Computed values

| Formula | Case | Functional | Remark | Result |
|---|---|---|---|---|
| vacuum-separated Hf0.5Zr0.5O2 (112) slab containing 8 cation planes and constructed from the tetragonal structure (space group P42/nmc) | 1 NH-for-O substitution(s) per 37 Å² surface cell on each side, layer-by-layer Hf/Zr ordering, indices of the 3.6 × 3.6 × 5.2 Å bulk cell | r²SCAN+rVV10 | not checked against measurements; it may have no barrier to the lower form; sensitive to the arrangement of H; only metastable; the k-mesh can miss a band edge | energy from the valence band maximum to the vacuum level (average of both surfaces) 5.95 eV; electron affinity averaged over both surfaces 1.81 eV; computed energy band gap (counting any surface states) 4.1 eV |
| isolated slab with 8 metal-atom layers built from bulk P21/c HfO2 in the (-101) orientation | double-sided NH3 adsorption, 3 per side per 35 Å² cell | r²SCAN+rVV10 | the same calculation in HSE06 missed its lab check; some molecules are loosely bound and turn easily; sensitive to the arrangement of H; the k-mesh can miss a band edge | IP (bulk VBM, average of both sides) 4.71 eV |
| free-standing (111) slab of polar orthorhombic (Pca21) ZrO2 with 6 cation layers | 1 Si_Zr per 1×2 surface cell (92 Å²) in cation layer 1 from the P+ surface, 2 × (OH⁻ on P+, H⁺ on P−) adsorbed per cell, polar axis ∥ [001] | one-shot HSE06 on r²SCAN+rVV10 orbitals and geometries | not checked against measurements; includes a lasting rearrangement of the host; sensitive to the arrangement of H; the k-mesh can miss a band edge | ionisation energy of the positively polarised face 7.12 eV; ionisation energy I of the surface with negative bound charge 7.06 eV; electron affinity of the positive polar surface 2.14 eV; P− surface electron affinity 2.08 eV; computed energy band gap (counting any surface states) 5.0 eV |
| 8-cation-layer unsupported (100) slab of anatase TiO2 (space group I41/amd) | 3 added O per 72 Å² on each face, bound as peroxide, 2×1 supercell | one-shot HSE06 on r²SCAN+rVV10 orbitals and geometries | not checked against measurements; the k-mesh can miss a band edge | energy from the valence band maximum to the vacuum level (average of both surfaces) 7.52 eV |
| vacuum-separated ZrO2 (101) slab containing 6 cation planes and constructed from the tetragonal structure (space group P42/nmc) | indexed to 3.6 Å × 3.6 Å × 5.2 Å, 2 H2O adsorbed on either face, 2 Y for Zr with 1 O vacancy per 45 Å² of cell area, dopants mid-slab | one-shot HSE06 on r²SCAN+rVV10 orbitals and geometries | not checked against measurements; sensitive to the arrangement of H; the k-mesh can miss a band edge | higher of the two faces' vacuum levels minus the valence band edge energy 7.69 eV; IP (surface with the lower vacuum level) 7.30 eV; electron affinity referenced to the higher of the slab's two vacuum levels 2.18 eV; electron affinity relative to the lower of the film's two vacuum levels 1.79 eV; computed energy band gap (counting any surface states) 5.5 eV |
| free-standing (100) slab of polar orthorhombic (Pca21) ZrO2 with 6 cation layers | Ps ∥ c, clean 1×2 surface supercell, 1 Nb_Zr and 1 N_O per 51 Å² cell, placed in cation layer 2 | r²SCAN+rVV10 | not checked against measurements; the k-mesh can miss a band edge | ionization potential (IP) at the face nearest the dopants 7.43 eV; ionization energy at the surface far from the dopants 7.58 eV; electron affinity E_ea of the film face nearer the dopant atoms 3.81 eV; far-side electron affinity 3.96 eV; computed energy band gap (counting any surface states) 3.6 eV |
| a free-standing (0001) film of 10 cation layers cut from wurtzite (P63mc) ZnO | 2×2 cell, with 2 × (OH⁻ added on the positive face and H⁺ added on the negative face) per 36 Å² cell | one-shot HSE06 on r²SCAN+rVV10 orbitals and geometries | this method missed its lab check; sensitive to the arrangement of H; the k-mesh can miss a band edge | E_vac − E_VBM(bulk) at the positive polar surface 5.61 eV; E_vac − E_VBM(bulk) at the negative polar surface 5.68 eV |
| free-standing (111) slab of polar orthorhombic (Pca21) ZrO2 with 6 cation layers | polar axis c, with 1 × (OH⁻ added on the positive face and H⁺ added on the negative face), doped with 1 La for Zr and 1 interstitial H per 46 Å² cell, dopants in the outermost cation layer at the polarization's positive face | r²SCAN+rVV10 | not checked against measurements; sensitive to the arrangement of H; the k-mesh can miss a band edge | ionisation energy of the positively polarised face 6.12 eV; ionisation energy I of the surface with negative bound charge 6.30 eV; electron affinity of the positive polar surface 1.84 eV; P− surface electron affinity 2.02 eV; computed energy band gap (counting any surface states) 4.3 eV |
| free-standing (100) slab of polar orthorhombic (Pca21) HfO2 with 6 cation layers | polar along c, bare 1×2 cell, Ce-doped (1 Ce for Hf per 51 Å² cell), dopants at the outermost cation layer | r²SCAN+rVV10 | not checked against measurements; includes a lasting rearrangement of the host; the k-mesh can miss a band edge | ionization potential (IP) at the face nearest the dopants 7.28 eV; ionization energy at the surface far from the dopants 7.67 eV; electron affinity E_ea of the film face nearer the dopant atoms 5.38 eV; far-side electron affinity 5.77 eV; computed energy band gap (counting any surface states) 1.9 eV |
| vacuum-separated ZrO2 (110) slab containing 6 cation planes and constructed from the tetragonal structure (space group P42/nmc) | indexing cell: 3.6 × 3.6 × 5.2 Å, surface substitution: 3 O by 2 N, substitutions per face: 1 per 26 Å² cell | r²SCAN+rVV10 | not checked against measurements; it may have no barrier to the lower form; only metastable; the k-mesh can miss a band edge | energy from the valence band maximum to the vacuum level (average of both surfaces) 6.77 eV; electron affinity averaged over both surfaces 3.67 eV; computed energy band gap (counting any surface states) 3.1 eV |